Calculated properties

Calculations on Cs$_{2}$Si$_{2}$S$_{5}$ [I$\bar{4}$2m] with HSE06 yield a computed E$_{g}$^dir of 4.45 eV. With r2SCAN, we obtain for Rb$_{2}$CaH$_{4}$ [I4/mmm] a volumetric mass density of 2.39 g/cm^3 and an energy above the lowest-energy combination of other phases of 4 meV/atom.